* α-cristobalite SiO2(101) slab bearing 4.9 single silanols (≡Si-OH) per square nanometer of surface, band of the Hf-O stretch of OH bonded to Hf (mixed with the motion of the slab's own bonds; the highest in wavenumber of 3 such; one mode per cell) at the reacting site before the step Hf-O-H* + ZnEt2 → Hf-O-ZnEt* + C2H6 (earlier: HfCl4 binds at O-H and loses Cl as HCl, then H2O replaces the grafted group's Cl with OH, releasing HCl (three times)), supercell cross-section 1.6 nm²: rev-vdW-DF2 bond length averaged over the stretching bonds 1.925 angstrom